InGaZnO$_4$ in the amorphous phase, In atom (neighbours O at 2.04, 2.04, 2.14, 2.15 and 2.31 Å; nearest metal Ga at 2.84 Å; 2.7 Å from the defect) at interstitial H (charge +1; as a hydroxyl; nearest metals Ga at 2.4 Å, Ga at 2.6 Å, In at 2.7 Å, In at 2.8 Å and In at 2.8 Å) / r2SCAN (remark: such values missed their lab check, which had only other elements; a learned potential made the glass) / quadrupole coupling C_Q of ¹¹⁵In 228 MHz / field-gradient asymmetry η 0.66